With CCSD(T) with measured sublimation enthalpies, we obtain for the reaction Ir(hfac)(CO)2(g) + 15/4 O2(g) → Ir(s) + 3 CF2O(g) + 4 CO2(g) + 1/2 H2O(g) (hfac: hexafluoroacetylacetonate) a heat of reaction at 298 K (ΔH) of -16.57 eV.
Calculations on the F_O defect in a-In-Ga-O (In/Ga = 3/1) (on a threefold-coordinated O site with In neighbors at 2.14, 2.19 and 2.28 Å in the pristine host) with HSE06 (relaxed in HSE06) (remark: a learned potential made the glass; not checked against measurements; one site in one model) yield a Fermi level, counted upwards from the conduction band minimum, at which the ion takes two electrons and parts into a neutral O vacancy and a distant ion (charge +1) of 0.93 eV.
Calculations on perovskite PbTiO3 ((111) film at +2% biaxial strain, space group Cm, pseudocubic axes a ≤ b ≤ c) with DFT (PBEsol) (remark: not checked against measurements) yield a length of lattice vector a of 3.981 Å, a b-axis length of 3.981 Å, a unit-cell edge length c of 4.066 Å, a formula unit volume V_fu of 64.34 Å^3, a mean interoctahedral B–X–B bond angle of 166.5 degrees and a largest deviation of α, β or γ from 90° of 2.6 degrees.
With binary-encounter-Bethe (BEB) theory on G0W0 levels//ωB97X-D3(BJ), we obtain for gaseous Co(O2CH)2 (name: bis(formato)cobalt) (remark: not checked against measurements) a maximum total electron-impact ionization cross section of 13.1 Å² and an electron energy at the ionization cross section maximum of 102 eV.
With r2SCAN-D4//ωB97X-D3(BJ), we obtain for the gas-phase dissociative ionization e⁻ + ScCl2(SMe) → ScCl2 + SMe⁺ (rearranged) + 2 e⁻ (remark: not checked against measurements) a thermochemical threshold at 0 K of 11.74 eV.
With harmonic transition-state theory on rev-vdW-DF2, we obtain for Ni(CH₂CHCH₂)* → Ni(CH₂CHCH)* + H* on the Al-terminated NiAl(100) surface (remark: this method missed its lab check on barriers) a log10(k_1/s⁻¹), forward step, T = 200 °C of 5.7, a log10(k_1/s⁻¹), forward step, T = 300 °C of 7.0, a log10(k_1/s⁻¹), forward step, T = 400 °C of 7.9 and a log10 of the reverse rate constant in s⁻¹ at 300 °C, per site at unit coverages of 5.6.
Calculations on Zn on Cd's site at the I2 stacking fault on (0001) in CdSe (space group P63mc) (charge 0) with r2SCAN (VASP) (remark: not checked against measurements) yield an E_seg at the site nearest the fault plane, negative for binding of -0.006 eV, a segregation energy at the lowest-energy site near the fault (negative = bound) of -0.007 eV and a change in the fault energy per 1% of sites (of the Cd sites, estimated for a dilute random solution) of -0.2 mJ/m².
Calculations on Sn_Ga at the As core of the 90° Shockley partial dislocation in cubic gallium arsenide (GaAs) (space group F4̄3m) (Burgers vector 1/6⟨112⟩, line along ⟨110⟩, glide plane (111), core structure: glide set, with the double-period reconstruction, one defect per 16.0 Å of line) with HSE06 on r2SCAN geometries (remark: not checked against measurements) yield a stable q (core site, E_F − E_V = E_g/2) of -1 e and a stable q (bulk site, E_F − E_V = E_g/2) of 1 e.
Calculations on Ti substituting for Mo at the coincidence interface of tetragonal MoSi2(110) with Si-terminated 3C-SiC(111) (substituting on the most open Mo site, one solute atom per 0.71 nm², matched at 4:9 surface cells, rotated by 0.1°, SiC strained by -2% and -2.3%) with DFT (r2SCAN) (remark: not checked against measurements; an idealized interface, with no sites tried inside the SiC) yield an impurity segregation energy with respect to a substitutional lattice site in bulk MoSi₂ (negative if bound) of -0.91 eV.
Calculations on the reaction As4(g) → As4* (adsorption of a growth species) on clean β2(2×4)-reconstructed InAs(001) (2.96 nm² surface cell) with rev-vdW-DF2//r2SCAN+rVV10 (remark: not checked against measurements) yield a ΔE_ads (negative when energetically favorable) of -0.83 eV.
With PBEsol on r2SCAN geometries, we obtain for beryllium impurity atoms dissolved in hexagonal Re (space group P6₃/mmc) (remark: the same calculation in r2SCAN missed its lab check on differences between solutes) an activation energy for vacancy-mediated diffusion at equilibrium, referenced to the most stable site of 4.88 eV.
Calculations on Cu_{Si} in 3C-SiC (space group F4̄3m) (overall spin moment 3 μB when the defect charge is 0, 2 μB when it is -1) with HISS + one-dimensional multiphonon theory with HSE06 coupling (remark: the spin is unsure; from an extrapolated curve; other routes probably dominate; such values missed their lab check badly, and real capture can be far faster) yield a σ_n(T = 300 K) for direct multiphonon capture of an electron at a defect of charge 0 of 1.5e-19 cm².
Calculations on the gas-phase protolysis B(CH3)3 + HI → BI(CH3)2 + CH4 with transition-state theory with Eckart tunneling on PBE0-D3(BJ)//ωB97X-D3(BJ) (remark: the same calculation in ωB97M-V missed its lab check on rates) yield a log₁₀[k_∞(100 °C)/(cm³ molec⁻¹ s⁻¹)] of -20.8, a log₁₀[k_∞(200 °C)/(cm³ molec⁻¹ s⁻¹)] of -19.3, a log₁₀[k_∞(300 °C)/(cm³ molec⁻¹ s⁻¹)] of -18.2 and a log₁₀[k_∞(400 °C)/(cm³ molec⁻¹ s⁻¹)] of -17.4.
Calculations on the reaction ZrI4(g) + 2 SiHCl3(g) + 4 H2(g) → ZrSi2(s) + 6 HCl(g) + 4 HI(g) with r2SCAN+rVV10//rev-vdW-DF2 (remark: this method missed its lab check, putting depositions too far uphill) yield a reaction energy without zero-point or thermal corrections of 8.12 eV, a free energy of reaction, ΔG_r, at 200 °C and a partial pressure of 1 bar for each gas of 6.00 eV, a free energy of reaction, ΔG_r, at 300 °C and a partial pressure of 1 bar for each gas of 5.59 eV and a free energy of reaction, ΔG_r, at 400 °C and a partial pressure of 1 bar for each gas of 5.19 eV.
Calculations on the reaction Si-H* + Mg(EtCp)2 → Si-Mg(EtCp)* + EtCpH (ligand exchange on a hydrogen-ended surface) on H-terminated Si(100)-(2×1) with one H per dimer atom (1.18 nm² supercell) with r2SCAN+rVV10 yield a final length of the Mg-Si bond formed in the reaction of 2.54 Å.
Calculations on the Si etch reaction in which OH⁻(aq) accompanied by N(CH₃)₄⁺(aq) cleaves the Si-Si bond of the model cluster SiH(SiH₃)F-SiH₃ (3 more waters included explicitly, 1 mol dm⁻³ etchant with its components already associated, proceeds associatively) with ωB97M-V/C-PCM//B3LYP-D4 (remark: this method missed its lab check; no saddle was found, so a constrained structure stands in for it; in ωB97M-V/SMD it lies below a neighboring minimum, so is no barrier from that side) yield a Gibbs energy of activation for TS1 measured from the separated reactants (Si-O formation and H transfer, 25 °C) of 33.5 kJ mol⁻¹.
With r2SCAN molecular dynamics, we obtain for the recoil ejection of HfCl4 from the surface of initially clean a-HfO₂ carrying 7.5 HCl per square nanometre (single trajectory, E_recoil = 4.046 eV, whole-group kick of HfCl₄ (shared ligands counted) outward along the normal, 2 Hf-Cl + 2 Cl-Hf anchoring bonds, Hf depth 2.09 Å below the highest atom, 1.19 nm² cell at 0 K) (remark: may be off, as the trajectory didn't conserve energy well; a learned potential made the glass) a maximum restoring force on HfCl₄ of 2.52 eV/Å, a height gain of the HfCl₄ at peak restoring force of 0.51 Å, an off-normal angle of the HfCl₄ trajectory as it gets clear of the surface of 22 degrees, an E_trans,∥(HfCl₄) on clearing the surface of 0.05 eV, an internal (rotational + vibrational) kinetic energy of the ejected HfCl₄ as it comes clear of 0.19 eV and a kinetic energy of the substrate when the HfCl₄ group clears the surface of 1.23 eV.
With a mean-field microkinetic model on r2SCAN+rVV10//rev-vdW-DF2 (worse than guessing on published processes), we obtain for the W((CH₃)₃CN)2(N(CH₃)₂)2/N₂H₄ thermal ALD process for W on W(110) (doses: 10 Pa for 2 s then 100 Pa for 10 s, with 5 s purges) (remark: this model missed its lab check; the model has no sink for the precursor's carbon, so any that stays limits growth; saturation is unsure, as dense layers rebuild the surface; no growth of W, with solid WC favoured; that may be false, as this functional puts deposition too far uphill) a net W GPC at 300 °C of 0.00 atoms/nm² and a net W GPC at 400 °C of 0.00 atoms/nm².
With DFT (r2SCAN), we obtain for C bound to a monovacancy in hexagonal Zr (space group P6₃/mmc) (C with 6 neighboring Zr, incl. vacancy formation, μ_C from diamond) (remark: not checked against measurements; a site further from the vacancy may bind it more) a heat of solution without zero-point correction of 0.38 eV.
With DFT (r2SCAN), we obtain for the nearest metal to an H on metal at an O vacancy holding two H (charge +2) in amorphous oxide with a metal composition of In:Ga:Zn = 1:3:2 (remark: such values missed their lab check; a learned potential made the glass; some sites include a lasting rearrangement of the glass) a magnitude of the ⁷¹Ga quadrupole coupling constant C_Q, averaged over 7 sites where the metal is Ga of 15.2 MHz, a lowest absolute value of e²qQ/h (C_Q) for ⁷¹Ga among 7 such sites occupied by gallium of 7.3 MHz, an upper end of the range of unsigned ⁷¹Ga quadrupole couplings C_Q at 7 such gallium sites of 26.7 MHz and a 1σ variability of the ⁷¹Ga QCC magnitude (C_Q) among 7 Ga sites of 6.4 MHz.
With optB86b-vdW on r2SCAN geometries, we obtain for Ge_{Al} in hexagonal vanadium aluminum carbide (V₂AlC) (space group P6₃/mmc) (remark: not checked against measurements) a defect formation energy of dissolved Ge, chemical potentials fixed by bulk Ge and bulk Al of 0.01 eV.
With DFT (r2SCAN), we obtain for a Si dangling bond back-bonded to three Si atoms near the Al₂O₃/Si(001) interface (0.9 Å into the Si from interface 1, the upper (001) face of Si against Al2O3, total charge 0, reaction: Si-H → bare Si + H on a nearby anion) (remark: one path at one site in one model; only H's modes are counted; the same calculation in HSE06 missed its lab check) a zero-point vibrational energy (ZPVE) correction to the forward barrier height, with H of -0.082 eV, a ΔE_ZPE‡ (forward, D) of -0.058 eV, a zero-point vibrational energy correction to the reverse activation barrier, ordinary hydrogen (¹H) of -0.170 eV, a zero-point vibrational energy correction to the reverse activation barrier, deuterium isotope of -0.120 eV, a zero-point energy of the products minus that of the reactants, with hydrogen of 0.088 eV and a zero-point vibrational energy (ZPVE) correction to the energy of reaction, deuterium case of 0.062 eV.
With DD-PBE0 on HSE06 geometries, we obtain for the Mg_{Zn}–W_{In} center in monoclinic indium gallium zinc oxide (InGaZnO₄) (space group P2/m) (Ga and Zn ordered in rows, charge +1, spin 1, on the In site with 6 O at a mean 2.19 Å, about C1 symmetry, nucleus: In with 6 O at 2.14 to 2.23 Å, 3.34 Å from the atom with the most spin) (remark: sensitive to the k-mesh; the isotropic part lacks core polarization) a ¹¹⁵In isotropic hyperfine constant of 231 MHz and a ¹¹⁵In anisotropic HF coupling A_aniso (A∥ = A_iso + 2A_aniso) of 2.66 MHz.
With B3LYP-D4/C-PCM, we obtain for the aqueous oxidation of the Si-C bond of Si(OH)2F-CH2SiH3 (a cluster model of SiC or SiCO) by peracetic acid (3 further explicit waters, etchant at 1 mol/L, multistep oxidation) (remark: this method missed its lab check) a ΔG(lower → upper point) at T = 25 °C using the barrier-determining pair from ωB97M-V of 121.4 kJ mol⁻¹.
With harmonic transition-state theory on rev-vdW-DF2, we obtain for MoCl₄* + SiI₃* → MoCl₃* + SiClI₃* on the Si-terminated hexagonal MoSi₂(101̄1) surface (remark: this method missed its lab check on barriers; the surface itself rearranges; a lower path, on which other bonds change too, may exist) a log10 of the reverse rate constant in s⁻¹ at 300 °C, per site at unit coverages of 2.2.
Calculations on the Ti_{Hf}–Hᵢ center in ordered Hf₀.₅Zr₀.₅O₂ (space group Pc) (polar orthorhombic phase, Hf and Zr in alternate (001) planes, charge +1, atom: Hf with 7 O at 2.02 to 2.29 Å, 2.7 Å from the defect) with r2SCAN ΔSCF (remark: such values missed their lab check, which had only other elements; the frozen core may make Hf's shifts 10 to 20% too large) yield a ΔE_B(Hf 4f) relative to the perfect crystal of 0.21 eV, an initial-state term of ΔE_B(Hf 4f) (defective minus perfect crystal) of 0.20 eV and a final-state contribution to the Hf 4f core-level shift relative to the perfect crystal of 0.01 eV.
With DFT (r2SCAN), we obtain for MgZnO₂ in space group Pmc2₁ doped to 1.3×10²¹ cm⁻³ with Mo on the Mg sublattice (6.25% of sites) (ordered alloy, periodic array of neutral dopants, at the undoped r2SCAN lattice, third-lowest competing form, site symmetry m) (remark: not checked against measurements) a ΔE relative to the preferred form with site symmetry 1 of 0.30 eV, an avg. NN bond length at the Mo atom of 2.035 Å, a d_min(Mo–NN) of 1.942 Å, a length of the longest bond between molybdenum and its nearest neighbours of 2.142 Å, a Mo off-center displacement of 0.35 Å and a net magnetisation per impurity atom of 1.01 Bohr magnetons.
With r2SCAN+rVV10//rev-vdW-DF2, we obtain for the dissociation of adsorbed SiHF₃ into adsorbed SiHF₂ and F on the Co/Si-terminated CoSi₂(110) surface (remark: not checked against measurements) a reaction energy E_rxn, non-interacting separate adsorbates of -0.59 eV.
With RPBE//rev-vdW-DF2, we obtain for the reaction Ru(C2H5)Cp(CO)2* → Ru(C2H5)Cp(CO)* + CO* on Ru(10-15) precovered with 11.8 H per nm² (1.69 nm² cell) (remark: the saddle has no imaginary mode on a rigid slab; it binds differently on the clean surface) a transition-state energy relative to that on the clean surface, both referenced to the gas phase of 1.57 eV.
Calculations on the Be_{Ga}–S_{As} center in CuAu-type In₀.₅Ga₀.₅As (In and Ga in alternate (001) planes (the real alloy is mostly random), charge 0, Cs symmetry, local vibrational mode: the highest of 3) with RPBE at r2SCAN's lattice yield a harmonic vibrational frequency (64-site supercell, single k-point) of 438 cm⁻¹.
With r2SCAN+rVV10, we obtain for an N atom (in a molecule with no bond to the surface; bonded to H and 2 C) of intact adsorbed pyrrole on clean (111) surface of copper (1.14 nm⁻² coverage) a d(N–H) of 1.01 Å, a d(N–C) of 1.37 Å and a perpendicular height above the outermost heavy atom of the adsorbate-free substrate of 2.8 Å.
Calculations on indium-doped ZrO₂ in the polar Pca2_1 phase, In on 6.25% of cation sites with compensating V_O on 1.56% of O sites ((111) epitaxial film, biaxial strain of -2%, alloy modelled by one Zr₃₀In₂O₆₃ SQS, spatially uniform switching where the spacer layers turn polar and the polar layers turn into spacers) with r2SCAN+rVV10 yield an average volume per cation in the transition-state structure of 33.62 Å^3 and a computed VBM–CBM gap (at the transition state) of 4.02 eV.